Simulation summary

gaseous Ir(hfac)⁻ (doublet, anion of: (hexafluoroacetylacetonato)iridium) was studied in r²SCAN-D4//ωB97X-D3(BJ), where its electronic energy of the quartet relative to the doublet equals 0.57 eV.
Within DFT (PBEsol), N at the asymmetric 60° grain boundary (-9 3 4)/(-5 -1 20) in C11b MoSi2 (lowest-energy configuration found, 3.32 solute atoms/nm²) (remark: not checked against measurements; the solute changed the boundary's structure) is found to have a ⟨E_seg⟩ per solute atom (from its most stable bulk MoSi2 site, negative if bound) of -3.12 eV.
Al at the Σ19 (116)[1-10] symmetric tilt grain boundary in bcc Mo (one solute atom per 0.61 nm²) was studied in RPBE (remark: the same calculation in r2SCAN missed its lab check), where its solute segregation energy to the lowest-energy site from a substitutional site in bulk Mo (negative if bound) equals -0.58 eV.
The recoil ejection of Cl from the surface of hydroxylated monoclinic HfO2(-111), with 2.3 terminal OH and 2.3 bridging OH per nm², then modified (OH replaced by Cl: 3.1 per nm²) (kick along the outward normal to the Cl atom, which has 2 Cl-Hf bonds to the surface and lies 0.28 Å below the highest atom, 1.31 nm² cell at 0 K) was studied in PBEsol on r²SCAN geometries (remark: not checked against measurements), where its unrelaxed removal energy of neutral Cl (all atoms fixed) equals 5.82 eV.
An F atom (bonded to Si; one of 2 alike) of intact adsorbed SiF2 on Ru(0001) (clean surface) (areal coverage of 0.99 per square nanometer) was studied in RPBE ΔSCF on r²SCAN+rVV10 geometries (remark: its lab check passed, but had no case like this), where its F 1s BE (vs. E_F, one-point calibration to experiment) equals 685.10 eV.
A tellurium dopant on an oxygen site (Te_O) in monoclinic zirconia (O site surrounded by 4 Zr atoms averaging 2.21 Å away, m_tot(q = +6) = 0 μB, m_tot(q = +5) = 1 μB) was studied in DFT (r2SCAN) (remark: it has rearranged away from the named sites; one charge is never the lowest (negative U); an unsure charge correction; one vibration describes it poorly; the host also self-traps holes; such barriers missed their lab check, and real ones can be far lower), where its classical hole capture barrier at charge +5 from the configuration coordinate diagram equals 0.13 eV and its Marcus barrier height for hole trapping at the defect with charge +5 equals 0.09 eV.
A Cl atom (in Cl3Si2; bonded to Si; one of 3 alike) of the adsorbed product of the step O-H* + (O)2Si(SiCl3)Cl* → (O)3Si(SiCl3)* + HCl (earlier: Si2Cl6 binds at O-H and loses Cl as HCl, then the grafted group loses Cl as HCl to another O-H; SiCl3 = trichlorosilyl) on amorphous SiO2 with 4.1 OH groups/nm² (areal coverage of 0.69 per square nanometer) was studied in r²SCAN on r²SCAN+rVV10 geometries (remark: one small patch, and a learned potential made the glass; the surface is metastable, as it has a lower form; the product may have lower forms), where its ground-state Bader charge of Cl equals -0.73 e, its Bader charge of Cl with the core hole (hole charge included) equals 0.03 e and its Bader electrons gained by the adsorbate upon core-hole creation (overestimates the charge transfer) equals 0.10.
Within PBE0-D3(BJ), gaseous WOCl4 is found to have a W-O bond distance, center to ligand of 1.662 Å, a W-Cl bond distance, center to ligand of 2.281 Å, an IAO charge on the central W of 1.54 e and a QTAIM charge on the central W of 2.67 e.
Within r²SCAN+rVV10, a Cl atom (in ClSn; bonded to Sn, and to Al of the surface) of reacted SnCl4 (split into Cl3Sn (on Al and Ni) and Cl (on Al and Ni)) on NiAl(110) (clean surface) (areal coverage of 1.08 per square nanometer) (remark: other products may be lower) is found to have a bond length d(Cl-Sn) of 2.68 Å, a d(Cl–Al_surf) of 2.33 Å and a height above the topmost non-hydrogen atom of the adsorbate-free surface of 2.4 Å.
Within hybrid DFT (HSE06), an oxygen interstitial (O_i) in alpha-alumina (defect charge -1, electron spin 1/2, point symmetry ~C2) (remark: this charge is never the stable one) is found to have a total spin population on the Al atoms of -0.02 electrons and a total spin population on the O atoms of 1.02 electrons.
Within HSE06 on r²SCAN geometries, β-Ga2O3:I (C2/m) with [I] = 1.6×10²¹ cm⁻³ (2.78% of the O sites) (periodic array of neutral dopants, site beside 3 Ga (1 of them tetrahedral), at the undoped r2SCAN lattice, no spin-orbit coupling) (remark: this method missed its lab check; forms that distort the whole host were lower) is found to have a rigid-band blue shift of the absorption edge of the undoped host at the same electron density of 1.395 eV, a m*_opt (undoped host, rigid bands, same electron concentration) of 0.466 m₀ and a rigid-band unscreened plasma energy of the pristine host at equal electron density of 2.17 eV.
Within transition-state theory on rev-vdW-DF2//r²SCAN+rVV10, bis(ethylcyclopentadienyl)ruthenium adsorbed on a full inhibitor layer of acetylacetone (enol) (bound by Hacac → C5H7O2* + ½ H2; 3.4 per nm²) on bare TiN(100) (1.78 nm² cell, gas at 10 Pa) (remark: not checked against measurements; its electronic state is in doubt; with estimated vibrations) is found to have a log₁₀ of the equilibrium fractional surface coverage of the undissociated molecule at 250 °C, reactions excluded of -10.1.
interstitial F at the θ-CuAl2 (101)[010] symmetric tilt grain boundary (solute concentration per unit boundary area: 1.08 nm⁻²) was studied in DFT (r2SCAN) (remark: a lower structure of the clean boundary exists), where its shortest F-Al contact equals 1.80 Å and its expansion normal to the boundary relative to the clean boundary equals 0.08 Å.
Within LAK on r²SCAN geometries, an O atom (bonded to 1 In and 2 Ga at 1.88 to 2.18 Å) in a-In-Ga-O (cation ratio In:Ga = 1:1) (non-defective cell, melt-quench realization 2) (remark: such values missed their lab check; a learned potential made the glass) is found to have a nuclear quadrupole coupling constant C_Q of ¹⁷O of 4.28 MHz.
Within rev-vdW-DF2, Al(CH3CH(CH2)CH3)(N(CH3)2) adsorbed on Al-terminated γ-TiAl(110) is found to have a r(C–N) within the adsorbate of 1.48 Å.
Within rev-vdW-DF2, SiCl2I2 on the Si-terminated (111) surface of CoSi2 is found to have a ΔE_ZPE,ads of 0.02 eV, a net adsorbate charge (Bader partitioning of the electron density) of -0.01 e, a work function change upon adsorption at one adsorbate per 1.12 nm² of -0.11 eV and a maximum harmonic vibrational wavenumber of the adsorbate of 563 cm^-1.
Within hybrid DFT (HSE06), a regular O atom (as a self-trapping site) near the interface of amorphous HfO2 on amorphous SiO2 (a-HfO2 side, 0.3 Å from interface 1, local coordination 1 Hf + 1 Si) (remark: one site in one model) is found to have a total spin moment in charge state 0 of 0.00 Bohr magnetons.
Within PBE0-D3(BJ)/SMD//B3LYP-D4 with 12 explicit outer waters, the aqueous half-reaction [Cu(C2H7NO)2(H2O)2]²⁺ + e⁻ ⇌ [Cu(C2H7NO)2]⁺ + 2 H2O (ligand, in any protonation state: ethanolamine) (remark: the method's mean absolute error on like measurements is 0.19 V) is found to have a standard redox potential (vs. SHE) of 0.06 V.
An O atom (bonded to 2 In, 1 Ga and 1 Zn; to 1 In, 1 Ga and 1 Zn without the defect; 2.78 Å from the defect) at an O vacancy holding two H (charge 0; as two H on metals; the missing O was bonded to 3 In and 1 Zn; nearest metals In at 2.1 Å, In at 2.3 Å, Zn at 2.3 Å, In at 2.4 Å and Zn at 2.9 Å) in amorphous InGaZnO4 (a-InGaZnO4) was studied in LAK on r²SCAN geometries (remark: such values missed their lab check; a learned potential made the glass; includes a lasting rearrangement of the glass), where its nuclear quadrupole coupling constant C_Q of ¹⁷O equals -1.86 MHz.
A zirconium dopant on a scandium site (Zr_Sc) in cubic scandium oxide (space group Ia-3) (site 8a, first coordination shell 6 × O, average site–O distance 2.12 Å) was studied in DFT (r2SCAN), where its Bader charge on Zr for defect charge state q = +1 equals 2.66 e and its Bader charge on Zr for defect charge state q = -1 equals 1.99 e.
Within HSE06-D3//r²SCAN+rVV10, SiH2(NEt2)2 adsorbed on Si(100)-(2×1), with one F on each dimer atom (molecularly adsorbed at 0.42 per nm²) (remark: not checked against measurements) is found to have an adsorption energy (negative if bound) of -0.63 eV.
Within PBEsol (partly with r²SCAN force constants) + T-matrix and Boltzmann transport, an arsenic dopant on a gallium site (As_Ga) in wurtzite gallium nitride (space group P63mc) (q = +2, defect density 1×10²⁰ cm⁻³, without phonon-carrier scattering, orientational average) (remark: the same calculation in r2SCAN missed its lab check on dopants that give free carriers; the defect's scattering is probably a little low) is found to have a phonon thermal conductivity at 200 K of 277 W/mK, a phonon thermal conductivity at 400 K of 123 W/mK and a phonon thermal conductivity at 600 K of 80.4 W/mK.
Ta(CH3)2/ε-TaN(10-11) (N-terminated surface) was studied in RPBE//rev-vdW-DF2 (remark: the same calculation in rev-vdW-DF2 missed its lab check), where its formation energy (reference species: Ta(s), CH4(g), H2(g)) equals 1.17 eV.
Within r²SCAN-D4//ωB97X-D3(BJ), Cl⁺ fragment ion production via e⁻ + NbF4Cl → NbF4 + Cl⁺ + 2e⁻ in the gas phase (remark: not checked against measurements) is found to have a thermochemical reaction threshold ΔE(0 K) of 16.89 eV.
tetragonal (P42/nmc) ZrO2 with Gd on 3.12% of the cation sites and Nb on 3.12% of the cation sites (stress-free, one quasi-random Zr30GdNbO64 cell) was studied in r²SCAN+rVV10 (remark: not checked against measurements), where its orientationally averaged ε_∞ equals 5.11.
A Zn atom (bonded to 5 O; 2.79 Å from the defect) at interstitial H (charge +1; as a hydroxyl; nearest metals Zn at 2.6 Å, Zn at 2.6 Å, In at 2.6 Å, Zn at 2.8 Å and Zn at 2.8 Å) in amorphous 5:1:6 indium-gallium-zinc oxide was studied in DFT (r2SCAN) (remark: not checked against measurements; a learned potential made the glass; includes a lasting rearrangement of the glass; without the cell's charged background, about 0.2 eV higher per unit of positive charge; with the core hole its sign may differ), where its Zn 1s BE shift (initial state only) vs. mean Zn BE of the defect-free film equals -0.20 eV and its initial-state zinc 1s core-electron binding energy minus that of the same atom without the defect equals -0.14 eV.
Within PBE0-D3(BJ)//ωB97X-D3(BJ), the gas-phase dissociative electron attachment e⁻ + GaH(NH2)2 → Ga(NH2)2 + H⁻ (remark: not checked against measurements) is found to have a thermochemical reaction threshold ΔE(0 K) of 2.82 eV.
Within DFT (PBEsol), wurtzite AlN with B on 25% of the cation sites (stress-free, one quasi-random Al36B12N48 cell) (remark: the same calculation in r2SCAN+rVV10 missed its lab check) is found to have a high-frequency dielectric constant perpendicular to the c axis of 4.74 and an ε_∞ parallel to c of 4.98.
Within r²SCAN ΔSCF, a Hf atom (bonded to 7 O at 2.02 to 2.54 Å; 3.4 Å into the amorphous HfO2 from the electrode's outer plane) in a stack of amorphous HfO2 layer between (001)-oriented TiN electrodes with an additional 5.2 oxygen atoms per square nanometre (remark: atoms' shifts narrowly missed their lab check; one small model of the interface; the stack has a lower, rebuilt form; the shift's zero is unsure by a few tenths of an eV; the frozen core made Hf's shifts 21% too large in test molecules) is found to have a Hf 4f binding energy shift relative to the average in amorphous HfO2 at 3 to 5.5 Å from the metal of 0.07 eV.
Within LAK + Boltzmann transport with a constant mean free path, Cu2As (space group P4/nmm) (r2SCAN-optimized geometry) (remark: the same calculation in r2SCAN missed its lab check) is found to have an ordinary Hall coefficient R_0 at 295 K in a weak field parallel to a (negative for electron-like carriers) of 0.408 ×10⁻¹⁰ m³/C, a low-field ordinary Hall coefficient R_H at 295 K for B ∥ c of 1.61 ×10⁻¹⁰ m³/C and an ordinary Hall effect (OHE) coefficient averaged over orientations at 295 K (weak field, negative for electrons) of 0.808 ×10⁻¹⁰ m³/C.
Within transition-state theory on rev-vdW-DF2//r²SCAN+rVV10, the reaction [C4H9S]* + MoO2Cl2 → Cl* + [C4H9S]MoO2Cl at a full inhibitor layer of butanethiol (bound by BuSH → C4H9S* + ½ H2; 5.4 per nm²), less one molecule per cell, on bare Pt(111) slab (A = 1.67 nm², P = 10 Pa) (remark: not checked against measurements; from a constrained structure, not a true saddle; the adsorbed precursor is ionized, so this holds only at about one per cell; the products lie above the transition state; the top may be a constrained point on the way into the layer; with estimated vibrations) is found to have an Arrhenius E_a of the reaction from the adsorbed state at 400 °C of 1.00 eV and a log10 of the forward rate constant from the adsorbed state (s⁻¹) at 400 °C of 4.7.
Within DFT (r2SCAN), the Σ61 (650)[001] symmetric tilt grain boundary in fcc Ir (remark: this method missed its lab check) is found to have a GBE of 1.447 J m⁻² and an excess volume divided by interface area, δV of 0.24 Å.